{"formula": "CaInVF6", "sg": "P312, #149", "case": "uniaxial strain ε = -1.5% along [0001]", "xc": "HSEsol", "volume [Å³/atom]": 17.4}